{"compound": "Zr2C", "space_group": "P4_2/mnm", "method": "r2SCAN meta-GGA", "net magnetic moment μ [μB per atom]": 0.0}
{"compound": "ThZnSiO", "space_group": "P4/nmm", "method": "HSE06 hybrid DFT", "net magnetic moment μ [μB per atom]": 0.0}
{"compound": "ordered BaZr0.75Ti0.25O3", "space_group": "I4mm", "method": "HSE06 hybrid DFT", "net magnetic moment μ [μB per atom]": 0.0}
{"compound": "Mg36Bi12N11", "space_group": "P4/mmm", "method": "r2SCAN meta-GGA", "net magnetic moment μ [μB per atom]": 0.0}